Relaxed structures from a DFT study of the Si vacancy at the Si core of the 90° Shockley partial in SiC (F-43m)

They can include metastable forms and reference structures, such as a clean host or a free molecule. Learned potentials proposed many of the starting structures, and made any amorphous part.

The defect in the dipole's cell (C288Si287, charge +1, net moment 1 μB), relaxed in r2SCAN:
575
Lattice="15.0888 -15.1411 0.0158 16.9147 15.1411 -0.0209 0 0 12.3218" pbc="T T T"
C 8.442 -7.888 0.014
Si 15.61 -7.257 0.005
Si 20.91 -7.249 0.004
C 15.641 -5.365 0.007
C 20.928 -5.377 0.009
Si 22.701 -4.78 0.025
Si 6.621 -4.691 0.006
Si 17.429 -4.737 0.005
C 22.753 -2.896 0.025
C 27.855 -2.912 0.004
C 17.527 -2.846 0.003
Si 14.004 -2.204 0
Si 8.38 -2.12 0.001
Si 10.858 0.482 0.033
C 16.248 2.209 -0.001
C 27.278 2.157 0
C 10.995 2.303 0.014
Si 18.063 2.841 -0.005
Si 12.789 2.886 0.012
C 18.143 4.732 0.001
C 23.547 4.678 0.026
C 7.587 4.808 -0.001
C 12.843 4.751 0.012
Si 25.352 5.325 0.002
Si 9.346 5.405 0.004
Si 14.618 5.373 0.007
Si 19.945 5.353 0.003
C 9.344 7.254 0.008
C 14.632 7.251 0.008
C 19.968 7.254 0
Si 11.108 7.862 0.025
Si 16.402 7.888 0
Si 21.761 7.887 0.003
C 16.372 9.776 -0.007
C 21.747 9.796 -0.008
Si 12.834 10.361 0.005
Si 18.14 10.411 -0.012
C 8.058 -0.282 0.137
Si 23.542 2.753 0.063
C 11.087 9.722 0.05
Si 24.525 -2.319 0.171
C 25.06 -0.496 0.605
C 26.599 -0.49 1.311
C 13.071 -12.936 1.536
Si 14.834 -12.298 1.536
C 14.75 -10.408 1.542
C 20.039 -10.361 1.53
Si 11.135 -9.808 1.548
Si 16.517 -9.775 1.54
C 11.13 -7.888 1.545
C 16.496 -7.887 1.544
C 21.777 -7.866 1.547
Si 12.929 -7.256 1.547
Si 18.265 -7.254 1.542
C 18.291 -5.371 1.545
C 7.554 -5.307 1.546
C 12.958 -5.35 1.547
Si 9.37 -4.683 1.526
Si 14.765 -4.732 1.547
Si 20.065 -4.75 1.548
C 20.143 -2.866 1.542
C 3.853 -2.809 1.545
C 9.423 -2.766 1.494
C 14.859 -2.836 1.546
Si 11.294 -2.179 1.53
Si 16.68 -2.208 1.54
Si 5.641 -2.137 1.544
C 22.163 -0.38 1.489
C 11.591 -0.282 1.543
C 16.899 -0.32 1.524
C 5.384 -0.244 1.527
Si 3.522 0.347 1.519
Si 13.428 0.344 1.539
Si 18.738 0.31 1.498
Si 30.199 0.312 1.494
C 3.28 2.229 1.519
C 13.613 2.222 1.546
C 18.942 2.197 1.528
Si 26.275 2.724 1.548
Si 20.785 2.802 1.532
Si 4.992 2.914 1.509
Si 15.406 2.851 1.542
C 15.483 4.735 1.545
C 20.84 4.707 1.541
C 26.247 4.662 1.535
Si 6.694 5.425 1.525
Si 17.269 5.368 1.541
C 22.667 7.247 1.546
C 17.29 7.259 1.54
Si 13.749 7.876 1.55
Si 19.074 7.891 1.538
C 13.72 9.752 1.548
C 19.052 9.789 1.531
Si 15.471 10.398 1.533
Si 20.835 10.432 1.53
C 15.387 12.284 1.517
Si 17.129 12.931 1.511
C 16.927 14.823 1.488
Si 23.548 -7.279 1.557
Si 7.545 -7.241 1.557
C 23.545 -5.435 1.563
Si 25.295 -4.83 1.628
Si 21.92 -2.269 1.554
Si 26.972 -2.325 1.552
Si 8.459 0.532 1.627
C 8.422 2.35 1.564
Si 10.185 2.94 1.573
C 10.212 4.786 1.553
Si 22.651 5.323 1.565
Si 11.982 5.383 1.556
C 11.988 7.244 1.561
C 25.267 -2.988 1.716
C 24.383 2.106 1.655
Si 23.916 0.233 1.867
C 2.654 -0.306 3.047
C 29.301 -0.334 2.999
Si 0.847 0.323 3.048
Si 21.327 0.269 3.018
Si 27.415 0.266 2.956
Si 14.478 12.919 3.049
C 15.73 -12.928 3.077
Si 17.475 -12.286 3.079
C 12.058 -10.423 3.085
C 17.403 -10.403 3.082
Si 13.842 -9.785 3.083
Si 19.152 -9.756 3.081
C 8.443 -7.893 3.094
C 13.825 -7.887 3.086
C 19.135 -7.885 3.085
Si 15.61 -7.258 3.085
Si 20.893 -7.26 3.087
Si 10.238 -7.243 3.088
C 15.64 -5.365 3.087
C 20.902 -5.407 3.089
C 10.258 -5.319 3.083
Si 22.669 -4.837 3.095
Si 6.658 -4.651 3.089
Si 12.074 -4.709 3.091
Si 17.428 -4.738 3.086
C 22.674 -3.013 3.09
C 27.858 -2.898 3.098
C 12.149 -2.799 3.097
C 17.521 -2.848 3.083
C 6.663 -2.671 3.083
Si 2.885 -2.199 3.071
Si 14.001 -2.197 3.091
Si 19.315 -2.224 3.08
Si 8.606 -2.141 3.063
C 9.156 -0.307 3.073
C 14.223 -0.307 3.096
C 19.523 -0.335 3.058
Si 16.062 0.324 3.078
Si 10.872 0.363 3.139
Si 6.018 0.527 3.138
C 11.013 2.242 3.091
C 16.261 2.21 3.078
C 21.647 2.155 3.095
C 27.254 2.163 3.059
C 5.819 2.372 3.069
Si 18.071 2.839 3.073
Si 29.046 2.817 3.053
Si 12.785 2.864 3.095
Si 7.553 3.012 3.076
C 12.842 4.739 3.092
C 18.15 4.733 3.078
C 23.544 4.677 3.126
C 7.572 4.843 3.069
Si 25.353 5.32 3.084
Si 9.34 5.417 3.088
Si 14.616 5.368 3.087
Si 19.951 5.355 3.081
C 14.63 7.247 3.087
C 9.341 7.264 3.088
C 19.976 7.261 3.077
Si 11.11 7.857 3.107
Si 16.399 7.885 3.08
Si 21.772 7.898 3.082
C 11.096 9.707 3.131
C 16.367 9.772 3.073
C 21.769 9.825 3.071
Si 12.834 10.364 3.093
Si 18.133 10.407 3.068
C 18.042 12.296 3.054
Si 23.531 2.754 3.184
Si 24.357 -2.342 3.268
C 23.84 -0.51 3.732
Si 8.121 0.536 4.311
C 22.295 -0.5 4.404
C 26.743 -0.378 4.542
C 13.053 -12.939 4.617
Si 14.824 -12.303 4.621
C 14.744 -10.412 4.626
C 20.031 -10.357 4.634
Si 11.155 -9.786 4.629
Si 16.512 -9.777 4.627
C 11.141 -7.877 4.628
C 16.492 -7.89 4.628
C 21.775 -7.858 4.63
Si 12.935 -7.25 4.627
Si 18.261 -7.258 4.629
Si 23.547 -7.269 4.643
Si 7.544 -7.245 4.634
C 18.286 -5.377 4.629
C 23.546 -5.418 4.647
C 7.551 -5.314 4.629
C 12.964 -5.348 4.629
Si 20.058 -4.763 4.628
Si 9.365 -4.683 4.637
Si 14.768 -4.73 4.629
C 20.129 -2.889 4.624
C 3.82 -2.834 4.61
C 9.405 -2.756 4.648
C 14.863 -2.836 4.63
Si 21.902 -2.326 4.613
Si 26.967 -2.269 4.629
Si 5.588 -2.156 4.606
Si 16.679 -2.207 4.625
C 5.191 -0.282 4.611
C 16.889 -0.318 4.623
Si 3.436 0.336 4.609
Si 18.713 0.315 4.604
Si 30.173 0.31 4.562
C 3.259 2.227 4.61
C 13.626 2.221 4.632
C 18.929 2.202 4.618
C 8.429 2.344 4.572
Si 15.412 2.848 4.624
Si 20.764 2.816 4.62
Si 26.346 2.804 4.633
Si 4.972 2.918 4.619
Si 10.189 2.921 4.621
C 15.487 4.735 4.625
C 20.832 4.715 4.626
C 26.283 4.707 4.619
C 10.213 4.78 4.619
Si 22.644 5.333 4.647
Si 6.689 5.432 4.612
Si 11.983 5.381 4.634
Si 17.27 5.365 4.62
C 11.988 7.243 4.642
C 17.289 7.255 4.619
C 22.663 7.251 4.627
Si 13.75 7.873 4.629
Si 19.071 7.883 4.617
C 13.722 9.746 4.627
C 19.042 9.778 4.608
Si 15.47 10.399 4.612
Si 20.821 10.416 4.607
C 15.382 12.288 4.596
Si 17.124 12.931 4.591
C 16.916 14.825 4.569
Si 25.305 -4.818 4.685
C 25.282 -2.968 4.739
Si 11.288 -2.159 4.666
C 11.582 -0.271 4.718
Si 13.413 0.34 4.667
C 24.56 2.141 4.739
Si 24.993 0.26 4.951
C 7.778 -0.295 5.912
Si 21.5 0.26 6.048
C 6.527 -2.82 6.15
Si 8.311 -2.145 6.102
C 19.61 -0.338 6.104
C 29.38 -0.338 6.119
Si 27.58 0.264 6.077
Si 6.035 0.351 6.128
C 5.88 2.249 6.125
C 21.68 2.155 6.137
Si 7.577 2.966 6.11
C 7.574 4.814 6.133
C 21.732 9.779 6.15
Si 18.133 10.406 6.148
C 18.043 12.297 6.135
Si 14.483 12.91 6.138
C 15.729 -12.93 6.165
Si 17.477 -12.29 6.17
C 12.061 -10.418 6.17
C 17.406 -10.403 6.17
Si 13.843 -9.782 6.169
Si 19.156 -9.751 6.175
C 8.443 -7.891 6.175
C 13.825 -7.885 6.168
C 19.143 -7.875 6.173
Si 15.61 -7.257 6.169
Si 10.239 -7.246 6.171
Si 20.907 -7.246 6.173
C 15.641 -5.364 6.169
C 20.927 -5.375 6.174
C 10.265 -5.329 6.168
Si 22.701 -4.779 6.187
Si 6.601 -4.712 6.164
Si 12.08 -4.715 6.174
Si 17.429 -4.736 6.168
C 22.753 -2.895 6.186
C 27.855 -2.912 6.166
C 12.169 -2.817 6.185
C 17.526 -2.845 6.165
Si 2.886 -2.203 6.157
Si 14.008 -2.2 6.178
Si 19.326 -2.221 6.156
C 2.657 -0.312 6.172
C 14.237 -0.313 6.196
Si 0.84 0.32 6.152
Si 16.054 0.322 6.169
C 16.256 2.209 6.168
C 27.278 2.157 6.162
C 11.059 2.345 6.165
Si 18.064 2.84 6.16
Si 23.542 2.752 6.224
Si 29.056 2.827 6.151
Si 12.811 2.901 6.169
C 18.144 4.73 6.163
C 23.546 4.676 6.187
C 12.861 4.767 6.171
Si 19.944 5.349 6.165
Si 25.352 5.323 6.162
Si 9.34 5.408 6.155
Si 14.625 5.38 6.166
C 19.964 7.247 6.16
C 9.341 7.256 6.162
C 14.636 7.257 6.168
Si 11.107 7.864 6.184
Si 16.402 7.888 6.16
Si 21.754 7.877 6.164
C 11.086 9.724 6.21
C 16.368 9.775 6.153
Si 12.834 10.361 6.166
Si 24.526 -2.319 6.331
Si 10.855 0.502 6.301
C 25.061 -0.496 6.765
Si 8.713 0.524 7.27
C 26.599 -0.491 7.473
C 9.37 -2.701 7.65
C 22.163 -0.381 7.649
C 8.455 2.353 7.6
C 13.07 -12.937 7.704
Si 14.833 -12.299 7.707
C 14.749 -10.409 7.708
C 20.052 -10.394 7.704
Si 11.134 -9.808 7.712
Si 16.515 -9.776 7.709
C 11.13 -7.889 7.711
C 16.495 -7.888 7.708
C 21.78 -7.879 7.709
Si 12.929 -7.258 7.71
Si 18.265 -7.254 7.711
Si 23.548 -7.283 7.717
Si 7.544 -7.244 7.715
C 12.961 -5.355 7.713
C 18.291 -5.371 7.709
C 23.544 -5.438 7.723
C 7.546 -5.314 7.702
Si 20.065 -4.751 7.712
Si 9.352 -4.654 7.685
Si 14.766 -4.734 7.712
C 20.143 -2.867 7.704
C 3.827 -2.829 7.699
C 14.864 -2.84 7.716
Si 21.92 -2.27 7.716
Si 26.972 -2.326 7.714
Si 5.606 -2.18 7.702
Si 16.682 -2.208 7.705
Si 11.281 -2.15 7.71
C 5.384 -0.288 7.731
C 16.909 -0.321 7.694
Si 3.529 0.332 7.712
Si 13.406 0.331 7.75
Si 18.741 0.31 7.663
Si 30.197 0.311 7.667
C 3.298 2.217 7.69
C 13.612 2.218 7.715
C 18.943 2.196 7.693
Si 26.274 2.724 7.71
Si 15.401 2.847 7.708
Si 20.785 2.801 7.695
Si 5.029 2.867 7.68
Si 10.187 2.976 7.678
C 15.483 4.734 7.707
C 20.839 4.704 7.703
C 26.246 4.662 7.697
C 10.219 4.817 7.701
Si 22.65 5.321 7.726
Si 6.704 5.405 7.683
Si 11.988 5.395 7.708
Si 17.267 5.365 7.703
C 22.664 7.243 7.707
C 11.992 7.253 7.72
C 17.287 7.255 7.701
Si 13.751 7.88 7.709
Si 19.069 7.884 7.698
C 13.721 9.755 7.709
C 19.042 9.78 7.691
Si 15.471 10.398 7.695
Si 20.821 10.415 7.688
C 15.386 12.284 7.68
Si 17.128 12.929 7.677
C 16.923 14.821 7.672
Si 25.295 -4.83 7.788
C 11.605 -0.282 7.807
C 24.382 2.105 7.816
C 25.267 -2.989 7.877
Si 23.917 0.233 8.027
C 8.479 -0.179 8.989
Si 27.413 0.265 9.12
C 15.746 -12.93 9.244
Si 17.498 -12.293 9.244
C 12.057 -10.425 9.247
C 17.412 -10.409 9.246
Si 13.841 -9.786 9.246
Si 19.166 -9.772 9.244
C 13.825 -7.889 9.248
C 19.14 -7.897 9.247
Si 15.609 -7.26 9.248
Si 20.899 -7.273 9.25
Si 10.232 -7.233 9.246
C 15.642 -5.368 9.249
C 10.248 -5.299 9.238
Si 6.638 -4.674 9.243
Si 12.072 -4.708 9.25
Si 17.428 -4.738 9.248
C 17.525 -2.849 9.245
C 6.611 -2.745 9.23
Si 2.895 -2.205 9.24
Si 19.317 -2.224 9.242
Si 8.454 -2.063 9.194
C 2.691 -0.314 9.239
C 19.53 -0.336 9.22
C 29.296 -0.335 9.165
Si 0.868 0.321 9.226
Si 16.07 0.321 9.248
Si 21.33 0.268 9.18
Si 6.337 0.404 9.224
C 5.932 2.25 9.21
C 16.256 2.207 9.245
C 27.253 2.163 9.222
C 10.964 2.27 9.232
Si 18.068 2.837 9.237
Si 29.044 2.817 9.217
Si 7.629 2.928 9.18
Si 12.756 2.862 9.239
C 12.835 4.741 9.249
C 18.146 4.73 9.241
C 7.597 4.799 9.215
Si 25.352 5.322 9.245
Si 9.348 5.415 9.241
Si 14.611 5.366 9.244
Si 19.948 5.351 9.243
C 14.629 7.247 9.247
C 9.343 7.264 9.249
C 19.971 7.255 9.238
Si 16.398 7.884 9.241
Si 21.765 7.89 9.242
C 16.368 9.772 9.235
C 21.755 9.806 9.229
Si 18.134 10.406 9.23
C 18.048 12.297 9.219
Si 14.478 12.919 9.212
C 8.441 -7.89 9.255
C 20.904 -5.415 9.251
Si 22.67 -4.841 9.257
C 22.674 -3.017 9.252
C 27.858 -2.898 9.261
C 12.142 -2.809 9.259
Si 13.998 -2.201 9.255
C 14.243 -0.314 9.273
Si 10.6 0.42 9.272
C 21.649 2.154 9.257
Si 23.531 2.754 9.345
C 23.543 4.677 9.288
Si 11.112 7.858 9.266
C 11.096 9.708 9.292
Si 12.834 10.364 9.255
Si 24.357 -2.344 9.429
C 23.84 -0.511 9.893
C 22.297 -0.501 10.566
C 26.74 -0.379 10.703
C 5.445 -0.277 10.744
Si 30.175 0.309 10.722
C 16.919 14.822 10.729
C 13.057 -12.939 10.776
Si 14.829 -12.303 10.779
C 14.745 -10.412 10.785
C 20.061 -10.392 10.78
Si 11.152 -9.784 10.788
Si 16.514 -9.778 10.783
C 11.139 -7.874 10.783
C 16.493 -7.891 10.787
C 21.786 -7.881 10.79
Si 12.934 -7.251 10.786
Si 18.263 -7.259 10.784
Si 23.551 -7.275 10.806
Si 7.543 -7.241 10.795
C 12.965 -5.353 10.785
C 18.287 -5.379 10.787
C 23.547 -5.423 10.81
C 7.546 -5.311 10.787
Si 20.059 -4.765 10.788
Si 25.305 -4.82 10.847
Si 9.347 -4.652 10.78
Si 14.769 -4.734 10.787
C 20.13 -2.892 10.785
C 3.848 -2.82 10.777
C 14.867 -2.842 10.788
C 9.362 -2.699 10.773
Si 21.903 -2.327 10.774
Si 26.966 -2.269 10.79
Si 5.636 -2.17 10.769
Si 11.244 -2.171 10.794
Si 16.683 -2.209 10.785
C 11.444 -0.274 10.801
C 16.904 -0.321 10.784
Si 3.568 0.338 10.753
Si 13.381 0.347 10.785
Si 18.72 0.313 10.766
C 3.317 2.221 10.761
C 13.589 2.222 10.787
C 18.93 2.202 10.779
C 8.446 2.493 10.762
Si 15.396 2.847 10.781
Si 20.765 2.816 10.782
Si 26.345 2.804 10.795
Si 5.05 2.871 10.757
Si 10.188 2.947 10.773
C 15.478 4.733 10.785
C 20.832 4.716 10.787
C 26.282 4.708 10.78
C 10.223 4.803 10.786
Si 22.644 5.335 10.808
Si 6.716 5.398 10.765
Si 11.987 5.389 10.792
Si 17.266 5.364 10.781
C 11.992 7.248 10.804
C 17.288 7.255 10.781
C 22.662 7.252 10.788
Si 13.752 7.875 10.789
Si 19.072 7.886 10.778
C 13.724 9.747 10.788
C 19.049 9.784 10.77
Si 15.472 10.4 10.774
Si 20.831 10.421 10.769
C 15.386 12.289 10.758
Si 17.13 12.931 10.754
C 25.282 -2.969 10.901
C 24.559 2.141 10.9
Si 24.991 0.26 11.112
Si 21.502 0.26 12.209
Si 27.578 0.264 12.236
C 15.742 -12.929 12.314
Si 17.493 -12.291 12.312
C 12.061 -10.416 12.328
C 17.412 -10.404 12.319
Si 13.843 -9.781 12.327
Si 19.164 -9.753 12.313
C 13.825 -7.884 12.327
C 19.145 -7.877 12.321
Si 10.238 -7.242 12.323
C 10.261 -5.322 12.311
Si 12.078 -4.716 12.321
C 6.574 -2.786 12.32
C 12.162 -2.814 12.316
Si 2.91 -2.197 12.316
Si 19.328 -2.221 12.316
C 2.708 -0.306 12.292
C 14.221 -0.313 12.316
C 19.614 -0.339 12.265
C 29.377 -0.339 12.276
Si 0.864 0.322 12.29
Si 16.053 0.322 12.311
Si 6.235 0.396 12.281
C 21.681 2.156 12.298
C 5.907 2.259 12.313
Si 29.056 2.828 12.308
Si 7.596 2.948 12.312
C 18.058 12.304 12.298
Si 14.483 12.91 12.298
